r2SCAN meta-GGA run on monoclinic sodium cuprate(III) (C2/m) finished: shear elastic modulus = 37 GPa, Young's modulus E = 96 GPa
the RPA on formation and cohesion (on r2SCAN's orbitals) run on α-gallium nitride finished: RPA formation energy = -0.64 eV atom⁻¹, cohesive energy in the random-phase approximation = 4.38 eV atom⁻¹ [lab value: formation enthalpy -37.7 kcal/mol (N2 equilibrium pressure), cohesive energy 203 kcal/mol (wurtzite)]